DFT results

According to ωB97M-V/SMD//B3LYP-D4, aqueous-phase Ti–O bond scission via O-attack of NH2OH on the TiO2 model cluster Ti(OH)3-OTi(OH)3 (with 3 extra water molecules treated explicitly, 1 mol L⁻¹ etchant, direct pathway involving no adduct) (remark: this method missed its lab check; rough, as its top isn't a saddle; a lower path may exist; the metal has fewer neighbors than in many solids, so may react far more easily than its film; the metal may hold too few waters; ωB97M-V's barriers on metals are below measured ones; forms with a further bridge, which can be much lower, were left out) has a gas-phase electronic part of the Gibbs energy barrier at 25 °C of 48.3 kJ/mol, a continuum solvation part of the Gibbs energy barrier at 25 °C of -10.0 kJ/mol, a zero-point part of the Gibbs energy barrier at 25 °C of 1.8 kJ/mol, a thermal enthalpy part of the Gibbs energy barrier at 25 °C of -2.5 kJ/mol and an entropic (-TΔS) part of the Gibbs energy barrier at 25 °C of 4.3 kJ/mol.

According to HSE06-D3(BJ)//r2SCAN+rVV10, the reaction [C5H7O2]* + HfCp2Cl2 → Cl* + [C5H7O2]Hf(C5H5)2Cl (HfCp2Cl2 = dichlorobis(cyclopentadienyl)hafnium) at a full inhibitor layer of acetylacetone (enol) (bound by Hacac + NH2* → C5H7O2* + NH3; 3.4 per nm²), less one molecule per cell, on amorphous Si3N4 with 4.3 NH2 and 4.3 NH per 100 Å² of surface (in-plane cell area 1.16 nm²) (remark: not checked against measurements; a spectator ligand has slipped on or left its metal; its edge-sharing tetrahedra may be unusually reactive; one patch of a glass that a learned potential made; the slab has a lower form) has a reaction energy (from the separated reactants to the adsorbed products) of -0.32 eV.